DFT results

DFT-PBEsol run on α-cristobalite SiO2(101) slab bearing 4.9 single silanols (≡Si-OH) per square nanometer of surface, band of the S-H stretch of SH bonded to Hf (one mode per cell) at the reacting site after the step O-Hf(OMe)3* + H2S → O-Hf(OMe)2(SH)* + MeOH (earlier: Hf(OMe)4 monomer binds at O-H and loses OMe as MeOH), 1.6 nm² cell (remark: such values missed their lab check in r2SCAN+rVV10; the product may have lower forms) finished: harm. freq. = 2614 cm^-1